Q: What does r2SCAN give for Ru5NiCu4 in P3m1 (remark: doubtful)?
A: The maximum local spin moment is 1.003 Bohr magnetons.

Task: estimate the PBEsol result for PuF₃ in P6₃/mmc (+2.4% uniaxial strain along [11-20]).
Answer: maximum local spin moment 4.406 Bohr magnetons, E(ε) − E(0) 2.725 meV atom⁻¹ and longitudinal stress in uniaxial tension (+) or compression (−) 2.854 GPa

Task: estimate the PBEsol result for MoRaF₆ in R-3m.
Answer: maximum local spin moment 1.673 Bohr magnetons

Q: What does PBEsol+SOC give for CrZrSb in Pnma (+1.6% uniaxial strain along [010])?
A: The maximum local spin moment is 2.808 Bohr magnetons and the largest absolute orbital contribution to an atom's magnetic moment is 0.003 Bohr magnetons.

Task: estimate the r2SCAN result for MnBi2O6 in P-31m (remark: doubtful: the cell's symmetry or starting geometry may have kept it from a lower structure).
Answer: maximum local spin moment 2.949 Bohr magnetons

Q: What does PBEsol+U give for HfCo₂NiO₆ in R3 (+1.6% biaxial strain in the (0001) plane) (remark: doubtful: the run may have ended in a false, metastable or unconverged electronic or spin state)?
A: The maximum local spin moment is 2.879 Bohr magnetons.

Task: estimate the LDA+U result for Ga₂Cr₂SeS₅ in Cm (spins ferromagnetic).
Answer: maximum local spin moment 2.937 Bohr magnetons

Task: estimate the HSEsol result for Sm₂O₂Se in P-3m1.
Answer: maximum local spin moment 4.885 Bohr magnetons

Q: What does HSE06 give for Fe₂CuInTe₄ in I-42m?
A: The maximum local spin moment is 3.369 Bohr magnetons.

Q: What does r2SCAN give for Rb4IrO4 in C2/m?
A: The maximum local spin moment is 1.675 Bohr magnetons.

Task: estimate the r2SCAN result for MnBO₃ in R-3c (on the lattice of YbBO3).
Answer: maximum local spin moment 4.141 Bohr magnetons

Q: What does HLE17 give for NaFe2BiO6 in R3 (spins alternating (0001) planes)?
A: The maximum local spin moment is 3.861 Bohr magnetons.

Q: What does r2SCAN give for Rh2O3(II)-type Fe₂O₃ (-1.5% biaxial strain in the (100) plane)?
A: The maximum local spin moment is 4.177 Bohr magnetons, the E(ε) − E(0) is 4.508 meV atom⁻¹ and the average in-plane stress (tensile positive) is -4.625 GPa.
Measurements on unstrained Fe2O3 (α, corundum, R-3c) find an ordered moment of 5 μB (for Fe).

Q: What does r2SCAN give for Ga₄Ni₄Ru₃FeMn₄ in P-43m (+1.5% uniaxial strain along [111], other dimensions held)?
A: The maximum local spin moment is 3.470 Bohr magnetons and the longitudinal stress in uniaxial tension (+) or compression (−) is 4.982 GPa.

Q: What does HSE06 give for AlVO3 in C2/m (spins up-up-down)?
A: The maximum local spin moment is 1.818 Bohr magnetons.

Task: estimate the r2SCAN result for UNCl in P4/nmm (+3% uniaxial strain along [001], other dimensions held).
Answer: maximum local spin moment 1.981 Bohr magnetons

Q: What does LDA (VWN) give for rutile VO₂ (spins parallel)?
A: The maximum local spin moment is 0.787 Bohr magnetons.

Q: What does HSE12s give for RuLi₅O₄ in C2/m?
A: The maximum local spin moment is 2.440 Bohr magnetons.

Task: estimate the HSE06 result for V2MoSe6 in P-6m2 (+1% uniaxial strain along [11-20]).
Answer: maximum local spin moment 1.283 Bohr magnetons

Q: What does HSE06 give for Co₃GeTe₄ in I-42m?
A: The maximum local spin moment is 2.636 Bohr magnetons.

Q: What does mBEEF give for CrGa in Fd-3m?
A: The maximum local spin moment is 3.617 Bohr magnetons.

Q: What does PBEsol+SOC give for CrLaC₂ in Amm2 (spins parallel)?
A: The maximum local spin moment is 1.374 Bohr magnetons and the largest absolute orbital contribution to an atom's magnetic moment is 0.007 Bohr magnetons.

Q: What does SCAN+rVV10 give for DyBaO₆I in P312?
A: The maximum local spin moment is 4.895 Bohr magnetons.

Task: estimate the rev-vdW-DF2 result for trippkeite CuAs₂O₄ (+0.75% biaxial strain in the (110) plane).
Answer: maximum local spin moment 0.608 Bohr magnetons, E(ε) − E(0) 0.427 meV atom⁻¹ and average in-plane stress (tensile positive) 0.829 GPa